Simulation summary

Calculations on Sc₄TiNbIn₆ (I4/mmm) with optB86b-vdW yield a DOS near EF (about ±0.4 eV) of 0.845 states/eV per atom and a maximum spin magnetic moment on a single atom of 0.000 μ_B.

Calculations on Mg₂ScAg (P4/mmm) with r2SCAN-L yield a DOS near EF (about ±0.4 eV) of 0.718 states/eV per atom.

Calculations on Mg4Sc4ZnCu (Cmmm) with SCAN+rVV10 yield a DOS near EF (about ±0.4 eV) of 0.837 states/eV per atom.

Calculations on CoNiAs (P4/nmm) with vdW-DF2 (remark: doubtful: the average over energy may be far from the value at the Fermi level itself, and can even change the other way) yield a DOS near EF (about ±0.4 eV) of 0.857 states/eV per atom.

With HSEsol, we obtain for La₃AlC (Pm3̄m) a DOS near EF (about ±0.4 eV) of 0.525 states/eV per atom.

Calculations on TiZrBi (I4/mmm) with SOGGA yield a DOS near EF (about ±0.4 eV) of 1.039 states/eV per atom.

Calculations on La₂SnPbO₂ (P4mm) with PBEsol (remark: doubtful) yield a DOS near EF (about ±0.4 eV) of 0.305 states/eV per atom.

With HSE06, we obtain for Ni₃Au₃Ag₂ (Fmm2) (remark: doubtful: the cell isn't fully relaxed) a DOS near EF (about ±0.4 eV) of 0.316 states/eV per atom, an electron spin polarization in an energy window around EF of -0.07 %, an ω_max(Γ) of the simulation cell of 192.2 1/cm and a maximum spin magnetic moment on a single atom of 1.016 μ_B.

With r2SCAN, we obtain for MnTl12 (Im-3) a DOS near EF (about ±0.4 eV) of 0.517 states/eV per atom, an electron spin polarization in an energy window around EF of -9.35 %, a Hill shear modulus of 5.05 GPa, a VRH-averaged elastic modulus E of 14.38 GPa, a C11 of 39.81 GPa and a C12 of 27.85 GPa.

Calculations on FeIr₅ (Cmmm) ([100] axis strained uniaxially by +1.2%) with r2SCAN yield a DOS near EF (about ±0.4 eV) of 0.901 states/eV per atom, an ω_max(Γ) of the simulation cell of 218.0 1/cm, a maximum spin magnetic moment on a single atom of 3.251 μ_B, an E_strain of 2.244 meV atom⁻¹ and a longitudinal stress in uniaxial tension (+) or compression (−) of 4.374 GPa.

With r2SCAN, we obtain for germanium monoarsenide (C2/m) a DOS near EF (about ±0.4 eV) of 0.049 states/eV per atom.

Calculations on PtPd₂Zn (Pmmm) (lattice fixed to that of PtPd₂Al) with PBEsol yield a DOS near EF (about ±0.4 eV) of 0.834 states/eV per atom.

Calculations on AuPbSb (F4̄3m) with SCAN (remark: doubtful) yield a DOS near EF (about ±0.4 eV) of 0.305 states/eV per atom.

Calculations on Sc₈Zr₂ZnIn (I4/mmm) with HSEsol yield a DOS near EF (about ±0.4 eV) of 0.960 states/eV per atom.

Calculations on TaNbGa2 (Pm) with LDA yield a DOS near EF (about ±0.4 eV) of 0.279 states/eV per atom and a mixing energy relative to NbGa and TaGa in the Cmcm structure of -2.116 meV atom⁻¹.

Calculations on Ca₃YLu₂Ir₆ (Cmmm) with BEEF-vdW yield a DOS near EF (about ±0.4 eV) of 0.411 states/eV per atom.